DFT results

compound	case	method	remark	result
gaseous Co(NH2)2	name: diamidocobalt	ωB97X-D3(BJ)	-	distance from central Co to ligand N 1.824 Å; θ_N-Co-N 180 °
reaction Ti(N(CH3)2)N* → Ti(N(CH3)2)* + N* on N/Ti-terminated TiN(100)	-	harmonic transition-state theory on r2SCAN+rVV10//rev-vdW-DF2	the same calculation in rev-vdW-DF2 missed its lab check on barriers	lg(k_fwd/s⁻¹) at 200 °C -22.2; lg(k_fwd/s⁻¹) at 300 °C -15.9; lg(k_fwd/s⁻¹) at 400 °C -11.5; log10 of the reverse reaction rate per site in s⁻¹ at unit coverages and 300 °C 11.0
gas-phase dissociative electron attachment e⁻ + SiMe(SiH3) → Si(SiH3) + CH3⁻	-	r2SCAN-D4//ωB97X-D3(BJ)	not checked against measurements	thermochemical threshold at 0 K 2.95 eV
the reaction Ir(hfac)(CO)* → Ir(CO)* + hfac* on Ir(211)	hfac: hexafluoroacetylacetonate	r2SCAN+rVV10//rev-vdW-DF2	the same calculation in rev-vdW-DF2 missed its lab check; no saddle was found on the path	activation energy along the proposed path, from the adsorbed reactant 0.28 eV
gaseous Co(SiH3)(CO)4	name: tetracarbonyl(silyl)cobalt	binary-encounter-Bethe (BEB) theory on Hartree-Fock orbitals with an ωB97M-V threshold	not checked against measurements; its ionization threshold is unsure; Hartree-Fock's electronic state may differ from DFT's	total electron-impact ionization cross section Q_ion(70 eV) 15.7 Å²; total electron-impact ionization cross section Q_ion(100 eV) 16.2 Å²; total electron-impact ionization cross section Q_ion(200 eV) 14.1 Å²; total electron-impact ionization cross section Q_ion(500 eV) 9.04 Å²; total electron-impact ionization cross section Q_ion(1000 eV) 5.69 Å²
tetragonal (P42/nmc) ZrO2 with Ga on 6.25% of the cation sites and compensating vacancies on 1.56% of the O sites	clamped to the polar phase's (111) plane at -1% biaxial strain, in its own lowest orientation, one quasi-random Zr30Ga2O63 cell	r2SCAN+rVV10	-	average Z*_Born(Ga) 3.34 e; average Z*_Born(Zr) 5.38 e; average Z*_Born(O) -2.67 e
amorphous indium-gallium oxide (1:2 In:Ga)	In atom (with a share of the trapped electrons; neighbours O at 2.13, 2.21, 2.27 and 2.57 Å; nearest metal In at 3.15 Å; 2.41 Å from the defect) at interstitial H (charge -1; as a hydroxyl; nearest metals In at 2.4 Å, In at 2.7 Å, In at 2.7 Å, In at 2.8 Å and In at 3.0 Å)	DFT-r2SCAN	such values missed their lab check, which had only other elements; a learned potential made the glass; it may ionize in a larger cell; metals trap two of the electrons, and in HSE06 such forms are almost never as stable as charge +1; includes a lasting rearrangement of the glass	nuclear quadrupole interaction constant C_Q(¹¹⁵In) 315 MHz; electric field gradient asymmetry parameter 0.39
(10-10) 180° domain wall in wurtzite Ga0.750Sc0.250N	zigzag-type IDB*, one random solid-solution snapshot, N = 216 sites	r2SCAN on r2SCAN+rVV10 geometries	not checked against measurements; the path didn't fully converge	mean E_b for domain wall motion by one step, wall kept flat 382 mJ/m²